{"formula": "Nb2Fe3Zn", "sg": "P63/mmc", "xc": "r²SCAN+rVV10", "magnetic moment per atom [Bohr magnetons per atom]": 0.00}